According to LAK on r2SCAN geometries, a Zn atom (bonded to 4 O; 3.89 Å from the defect) at an O vacancy holding one H (charge +1; as H on metal; the missing O was bonded to 2 In, 1 Ga and 1 Zn; nearest metals Ga at 2.0 Å, In at 2.3 Å, Zn at 2.3 Å, In at 2.4 Å and Zn at 3.3 Å) in amorphous InGaZnO4 (remark: such values missed their lab check; a learned potential made the glass; the sign means little, as η is near 1) has a quadrupole coupling C_Q of ⁶⁷Zn of -22.2 MHz.